{"compound": "amorphous oxide with a metal composition of In:Ga:Zn = 1:2:1", "system": "O atom (bonded to 2 Ga and 1 Zn; 3.02 Å from the defect) at an O vacancy holding one H (charge +1; as H on metal; the missing O was bonded to 3 Ga; nearest metals Ga at 1.7 Å, Ga at 2.7 Å, Zn at 3.2 Å, Ga at 3.3 Å and Zn at 3.5 Å)", "method": "LAK on r2SCAN geometries", "remark": "such values missed their lab check; a learned potential made the glass; the sign means little, as η is near 1", "C_Q(¹⁷O) [MHz]": -2.60}
{"compound": "Al", "space_group": "Fm-3m", "system": "vacancy-trapped fluorine, F coordination: 3 Al, incl. E_f(vacancy), F source: HF, H2 released", "method": "PBEsol on rescaled r2SCAN geometries", "remark": "not checked against measurements", "solution energy E_sol excluding zero-point energy [eV]": 0.46, "solution energy including r2SCAN zero-point energy [eV]": 0.40}
{"compound": "(La, Nb) co-doped monoclinic ZrO2 (P21/c) with 6.25% La and 6.25% Nb on the cation sites", "system": "in-plane cell vectors of the polar phase's (001) plane scaled by 0% biaxial strain, own orientation of lowest energy, one special quasi-random Zr28La2Nb2O64 cell", "method": "LDA", "remark": "not checked against measurements", "mean static dielectric constant at fixed strain": 21.0, "out-of-plane static permittivity at fixed strain, long axis along the film normal and twofold axis in plane": 17.1, "orientationally averaged ε_∞": 5.42, "minimum principal value of the static relative permittivity tensor at fixed strain": 16.9, "intermediate principal static κ at fixed strain": 22.4, "ε_max^S (static, largest principal value)": 23.7}
{"compound": "gaseous MnCp(C2Me2)(CO)2", "system": "C2Me2: 2-butyne", "method": "PBE0-D3(BJ)", "shortest center-to-ligand Mn-C distance [angstrom]": 1.762, "maximum Mn-C distance between the central atom and its ligands [angstrom]": 2.158, "IAO partial charge of the central Mn atom [e]": 0.65, "q_Bader(Mn), central atom [e]": 0.95}